r2SCAN predicts that BaGeSi$_{3}$O$_{9}$ (Ama2, #40) has a modulus of rigidity of 73 GPa and a tensile modulus of 187 GPa.

PBEsol predicts that Sc$_{5}$Ti$_{3}$N$_{8}$ (R$\bar{3}$m, #166) has a net magnetization of 0.0 μB/atom.